First-principles data

We ran r2SCAN+rVV10 on AlN(10-10), with one OH on each top Al and one H on each top N, after adsorbing 8.6 HF per nm² (in-plane supercell area: 0.93 nm2) (remark: a rebuilt layer, which a real surface needn't reach; from a provisional projection; the starting surface has a lower form) and found that its initial mean ICOHP of intact Al–N backbonds, surface Al later bonded to 1 added F is -5.43 eV and its mean ICOHP of the intact Al–N back bonds after modification, for surface Al bonded to 1 added F is -5.09 eV.
When the (0001) surface of β-Si3N4 bearing 6.0 OH and 6.0 NH per nm², after 0.7 OH per nm² were replaced by F (in-plane supercell area: 1.50 nm2) is calculated with r2SCAN+rVV10 (remark: from a provisional projection; the starting surface has a lower form), the initial mean ICOHP of intact Si–N backbonds, surface Si later bonded to 1 added F is -8.18 eV and the mean ICOHP of the intact Si–N back bonds after modification, for surface Si bonded to 1 added F is -8.42 eV.
When F-adsorbed cubic TaN(100) (θ = 10.4 F/nm², initially adsorbate-free surface) (in-plane supercell area: 0.77 nm2) is calculated with r2SCAN+rVV10 (remark: from a provisional projection; r2SCAN+rVV10's magnetism here may be an artefact; the slab may be too thin; the starting surface has a lower form), the initial mean ICOHP of intact Ta–N backbonds, surface Ta later bonded to 1 added F is -4.08 eV and the mean ICOHP of the intact Ta–N back bonds after modification, for surface Ta bonded to 1 added F is -3.81 eV.